Calculated properties

| Crystal | Method | Remark | Thermochemical threshold energy at 0 K [eV] |
|---|---|---|---|
| gas-phase dissociative electron attachment e⁻ + Nb(SiMe3)Cl4 → NbCl4⁻ + SiMe3 | ωB97M-V//ωB97X-D3(BJ) | not checked against measurements | -1.07 |
| gas-phase dissociative ionization e⁻ + TiCp(NMe2) → TiCp + NMe2⁺ (rearranged) + 2 e⁻ | B2GP-PLYP-D3(BJ)//ωB97X-D3(BJ) | not checked against measurements; a ground state's spin is unsure | 9.43 |